## NiCu₂ (space group P3̄m1, #164)
PBEsol results
mean density of states in a window of roughly ±0.4 eV centred on EF: 0.656 states/eV per atom

## HfZrPd₂Cu₂Al₂ (space group P4̄m2, #115)
r2SCAN+SOC results
volume: 16 Å3/atom